DFT results

dimerized Si(100) (2×1) with a single F chemisorbed on every dimer atom, one impact of a neutral 25 eV F atom, along the normal, straight-in line passing 1.31 Å from Si (z = −2.5 Å) and 0.63 Å from Si (z = −3.9 Å), z from the top, slab at 0 K, depth convention positive below the host's highest atom
functional: r2SCAN molecular dynamics
remark: one trajectory, not a mean
change in potential energy ΔU at t = 542.8 fs: 9.49 eV